{"formula": "clean Mo(110) surface", "case": "surface Mo atom (bonded to H and 10 Mo, and to C of the adsorbate; level with the adsorbate-free surface's top heavy atom; one of 4 alike) beside intact adsorbed HfCp2Me2, surface concentration Γ = 0.89 nm⁻²", "xc": "PBEsol ΔSCF on r²SCAN+rVV10 geometries", "remark": "its lab check passed, but had no case like this; partly dissociated, with a bond stretched by over 18%; at best metastable, as a reacted form is lower", "Mo 3d5/2 XPS peak position on a Fermi-referenced binding-energy scale calibrated with one measured line [eV]": 227.73, "Mo 3d5/2 binding energy shift relative to the substrate peak [eV]": -0.17}
{"formula": "β-Si3N4(0001) (6.0 NH2/nm², 6.0 NH/nm²)", "case": "Mo atom (in Cl4Mo; bonded to 4 Cl, and to N of the surface) of the adsorbed product of the step N-H* + MoCl5 → N-MoCl4* + HCl, surface concentration Γ = 0.67 nm⁻²", "xc": "HSE06 ΔSCF on r²SCAN+rVV10 geometries", "remark": "its lab check passed, but had no case like this; its calibration, in a metal, may not carry over; the product may have lower forms; about the mean of a spin-split line; functionals disagree widely; less sure for a transition metal in a compound", "Mo 3d5/2 core-level binding energy (CLBE, from the surface's pre-adsorption vacuum level, aligned to one measured peak) [eV]": 234.89}
{"formula": "clean W(110) surface", "case": "Mo atom (in Cl4Mo; bonded to 4 Cl, and to 2 W of the surface) of the adsorbed product of the step MoCl5 → MoCl4* + Cl*, surface concentration Γ = 0.88 nm⁻²", "xc": "r²SCAN ΔSCF on r²SCAN+rVV10 geometries", "remark": "its lab check passed, but had no case like this; its calibration, in a metal, may not carry over; the product may have lower forms; less sure for a transition metal in a compound", "Mo 3d5/2 XPS peak position on a Fermi-referenced binding-energy scale calibrated with one measured line [eV]": 227.78}
{"formula": "clean Co(0001) surface", "case": "Mo atom (bonded to 6 C, and to 2 Co of the surface) of intact adsorbed Mo(CO)6, surface concentration Γ = 1.19 nm⁻²", "xc": "RPBE ΔSCF on r²SCAN+rVV10 geometries", "remark": "its lab check passed, but had no case like this; its calibration, in a metal, may not carry over; at best metastable, as a reacted form is lower; less sure for a transition metal in a compound", "Mo 3d5/2 XPS peak position on a Fermi-referenced binding-energy scale calibrated with one measured line [eV]": 227.89}
{"formula": "Si(110), with one H on each top Si atom", "case": "Mo atom (in Cl2HMoO2; bonded to 2 O, H and 2 Cl) of reacted MoO2Cl2 (turned into Cl2HMoO2 (with H from the slab, on Si)), coverage 0.80 per nm²", "xc": "HSE06 ΔSCF on r²SCAN+rVV10 geometries", "remark": "its lab check passed, but had no case like this; its calibration, in a metal, may not carry over; other products may be lower; less sure, as electrons probably drifted into a level that the hole pulls down; less sure for a transition metal in a compound", "Mo 3d5/2 core-level binding energy (CLBE, from the surface's pre-adsorption vacuum level, aligned to one measured peak) [eV]": 236.34}
{"formula": "monoclinic-phase HfO2(010) capacitor with Mo(110) electrodes and 5.6 excess O atoms per nm²", "case": "Mo atom (bonded to 3 O at 2.05 to 2.25 Å and 7 Mo at 2.60 to 3.19 Å; in the electrode's outer plane) in a stack", "xc": "PBEsol ΔSCF on r²SCAN geometries", "remark": "atoms' shifts narrowly missed their lab check; one small model of the interface", "Fermi-level-referenced Mo 3d5/2 binding energy (calibrated with one measured line) [eV]": 228.59, "EB(Mo 3d) − mean EB(Mo 3d, electrode interior) [eV]": 0.40, "initial-state contribution to the Mo 3d core-level shift relative to the mean line inside the electrode [eV]": 0.57, "final-state term of ΔEB(Mo 3d) relative to the mean EB in the electrode interior [eV]": -0.17}
{"formula": "amorphous Al2O3 between Mo(110) electrodes with 6.2 more O per nm²", "case": "Mo atom (bonded to 14 Mo at 2.68 to 3.24 Å; 4.4 Å into the electrode from the electrode's outer plane) in a stack", "xc": "r²SCAN ΔSCF", "remark": "atoms' shifts narrowly missed their lab check; one small model of the interface; the stack has a lower, rebuilt form", "Fermi-level-referenced Mo 3d5/2 binding energy (calibrated with one measured line) [eV]": 228.07, "EB(Mo 3d) − mean EB(Mo 3d, electrode interior) [eV]": 0.00}
{"formula": "clean Pt(111) surface", "case": "Mo atom (in ClMoO2; bonded to 2 O and Cl, and to 2 Pt of the surface) of the adsorbed product of the step MoO2Cl2 → MoO2Cl* + Cl*, surface concentration Γ = 0.94 nm⁻²", "xc": "PBEsol ΔSCF on r²SCAN+rVV10 geometries", "remark": "its lab check passed, but had no case like this; the program warned about the relaxation's electronic state; its calibration, in a metal, may not carry over; the product may have lower forms; less sure for a transition metal in a compound", "Mo 3d5/2 XPS peak position on a Fermi-referenced binding-energy scale calibrated with one measured line [eV]": 229.63}
{"formula": "amorphous HfO2 surface with F at an areal density of 6.7 atoms/nm²", "case": "Mo atom (in ClMoO2; bonded to 2 O and Cl, and to O of the surface) of reacted MoO2Cl2 (split into ClMoO2 (on Hf and O) and Cl (on Hf)), surface concentration Γ = 0.84 nm⁻²", "xc": "PBEsol ΔSCF on r²SCAN+rVV10 geometries", "remark": "its lab check passed, but had no case like this; one small patch, and a learned potential made the glass; the surface is metastable, as it has a lower form; its calibration, in a metal, may not carry over; other products may be lower; less sure, as electrons probably drifted into a level that the hole pulls down; functionals disagree widely; less sure for a transition metal in a compound", "Mo 3d5/2 core-level binding energy (CLBE, from the surface's pre-adsorption vacuum level, aligned to one measured peak) [eV]": 237.94}
{"formula": "α-cristobalite SiO2(101) with 4.9 single silanols per nm²", "case": "Mo atom (in Cl2H2MoO2; bonded to 2 O and 2 Cl, and to O of the surface) of the adsorbed product of the step O-MoCl3(OH)* + H2O → O-MoCl2(OH)2* + HCl (earlier: MoCl5 binds at O-H and loses Cl as HCl, then H2O replaces the grafted group's Cl with OH, releasing HCl), coverage 0.61 per nm²", "xc": "PBEsol ΔSCF on r²SCAN+rVV10 geometries", "remark": "its lab check passed, but had no case like this; its calibration, in a metal, may not carry over; the product may have lower forms; about the mean of a spin-split line; functionals disagree widely; less sure for a transition metal in a compound", "Mo 3d5/2 core-level binding energy (CLBE, from the surface's pre-adsorption vacuum level, aligned to one measured peak) [eV]": 237.92}